## Ni1 W1 (Pm-3m, cubic), keeping the NiMn lattice
LDA results
magnetic moment: 0.00 μB per atom

## Fe3Ni4 (R3)
r²SCAN+rVV10 results
magnetic moment: 1.66 μB per atom

## CrGeO4 (P-421m), on the lattice of MoGeO4
TPSS results
magnetic moment: 0.33 μB per atom

## Ca2 Cd1 Co3 (R-3m, rhombohedral), magnetic moments in a 120° arrangement
HSE06 results
magnetic moment: 0.00 μB per atom